DFT results

Task: estimate the PBE0-D3(BJ)//ωB97X-D3(BJ) result for the gas-phase protolysis IrF6 + (CH3)3CNH2 → Ir((CH3)3CNH)F5 + HF (remark: the same calculation in ωB97M-V missed its lab check on transition metals' reaction enthalpies; spin-contaminated; strong spin-orbit coupling is left out).
Answer: ΔH_r(T = 298 K) -123.7 kJ/mol

Q: What does CCSD(T)//PBE0-D3(BJ) give for the gas-phase reaction SiBr3Cl → SiBr2Cl + Br?
A: The ΔH_r(T = 298 K) is 371.7 kJ/mol.

Q: What does rev-vdW-DF2//PBE0-D3(BJ) give for the gas-phase reaction Al(dmap)(CH3)2 → Al(dmap) + C2H6 (dmap: 1-dimethylamino-2-propoxide) (remark: not checked against measurements)?
A: The ΔH_r(T = 298 K) is 146.4 kJ/mol.

Task: estimate the r²SCAN-D4//ωB97X-D3(BJ) result for the homogeneous gas reaction in which Ru(CH2CHCHCH2)(CO)2 oxidatively adds HI to afford RuH(CH2CHCHCH2)I(CO)2 (remark: the same calculation in ωB97M-V missed its lab check on transition metals' reaction enthalpies; a species has a lower, rearranged form; the path may end in a higher isomer of the product).
Answer: ΔH_r(T = 298 K) -139.3 kJ/mol